Calculated properties

HSE06 hybrid DFT gives the yttrium–fluorine complex (Y_Hf–F_O) in ferroelectric orthorhombic HfO2 (charge -1, spin 1/2, on the O site with 3 Hf at a mean 2.10 Å, about C1 symmetry, nucleus: Hf with 7 O at 2.06 to 2.25 Å, 3.15 Å from the atom with the most spin) (remark: hardly checked against measurements for such a metal; this charge is never the stable one; the electron may be partly the host's own; the orbital term is left out, and may be large; the isotropic part lacks core polarization) a ¹⁷⁷Hf HFC principal value A_ii (lowest in magnitude) of -9.13 MHz, an intermediate-magnitude principal value of the ¹⁷⁷Hf hyperfine tensor of -13.6 MHz and a hafnium-177 hyperfine interaction tensor eigenvalue farthest from zero of 13.7 MHz.